AuSn$_{2}$Sr (space group #63)
functional: DFT-r2SCAN
bare plasma frequency ω$_{pl}$: 4.40 eV
root mean square (RMS) electron velocity on the Fermi surface: 7.99 ×10⁵ m/s
product of electrical resistivity ρ and carrier mean free path λ: 21.6 ×10⁻¹⁶ Ω m²
ω$_{p}$,min: 2.31 eV
ω$_{p}$,max: 5.22 eV
product of resistivity and electron mean free path along the most favourable axis: 16.0 ×10⁻¹⁶ Ω m²

Sc4IrCu3 (space group P4/mmm)
functional: DFT-r2SCAN
bare plasma frequency ω$_{pl}$: 4.66 eV
root mean square (RMS) electron velocity on the Fermi surface: 4.75 ×10⁵ m/s
product of electrical resistivity ρ and carrier mean free path λ: 11.2 ×10⁻¹⁶ Ω m²
ω$_{p}$,min: 4.50 eV
ω$_{p}$,max: 4.74 eV
product of resistivity and electron mean free path along the most favourable axis: 10.8 ×10⁻¹⁶ Ω m²

Pt2PdIn (space group P21/m)
functional: DFT-r2SCAN
bare plasma frequency ω$_{pl}$: 5.06 eV
root mean square (RMS) electron velocity on the Fermi surface: 6.51 ×10⁵ m/s
product of electrical resistivity ρ and carrier mean free path λ: 13.0 ×10⁻¹⁶ Ω m²
ω$_{p}$,min: 4.59 eV
ω$_{p}$,max: 5.47 eV
product of resistivity and electron mean free path along the most favourable axis: 10.9 ×10⁻¹⁶ Ω m²

ScRh5Ga4 (space group P4/mmm)
functional: DFT-r2SCAN
bare plasma frequency ω$_{pl}$: 3.70 eV
root mean square (RMS) electron velocity on the Fermi surface: 4.57 ×10⁵ m/s
product of electrical resistivity ρ and carrier mean free path λ: 19.0 ×10⁻¹⁶ Ω m²
ω$_{p}$,min: 3.15 eV
ω$_{p}$,max: 3.95 eV
product of resistivity and electron mean free path along the most favourable axis: 16.0 ×10⁻¹⁶ Ω m²

Ga$_{2}$HfRh$_{3}$ (space group #164)
functional: DFT-r2SCAN
bare plasma frequency ω$_{pl}$: 3.35 eV
root mean square (RMS) electron velocity on the Fermi surface: 3.05 ×10⁵ m/s
product of electrical resistivity ρ and carrier mean free path λ: 15.9 ×10⁻¹⁶ Ω m²
ω$_{p}$,min: 2.61 eV
ω$_{p}$,max: 3.66 eV
product of resistivity and electron mean free path along the most favourable axis: 13.5 ×10⁻¹⁶ Ω m²

Ru$_{3}$Ta$_{2}$V (space group #65)
functional: DFT-r2SCAN
bare plasma frequency ω$_{pl}$: 4.48 eV
root mean square (RMS) electron velocity on the Fermi surface: 3.68 ×10⁵ m/s
product of electrical resistivity ρ and carrier mean free path λ: 9.79 ×10⁻¹⁶ Ω m²
ω$_{p}$,min: 2.63 eV
ω$_{p}$,max: 5.27 eV
product of resistivity and electron mean free path along the most favourable axis: 6.88 ×10⁻¹⁶ Ω m²

In$_{7}$Zn (space group #225)
functional: DFT-r2SCAN
bare plasma frequency ω$_{pl}$: 9.42 eV
root mean square (RMS) electron velocity on the Fermi surface: 15.3 ×10⁵ m/s
product of electrical resistivity ρ and carrier mean free path λ: 8.76 ×10⁻¹⁶ Ω m²

Al$_{2}$Rh$_{3}$Sr (space group #191)
functional: DFT-r2SCAN
bare plasma frequency ω$_{pl}$: 5.20 eV
root mean square (RMS) electron velocity on the Fermi surface: 6.63 ×10⁵ m/s
product of electrical resistivity ρ and carrier mean free path λ: 13.4 ×10⁻¹⁶ Ω m²
ω$_{p}$,min: 3.32 eV
ω$_{p}$,max: 7.69 eV
product of resistivity and electron mean free path along the most favourable axis: 6.86 ×10⁻¹⁶ Ω m²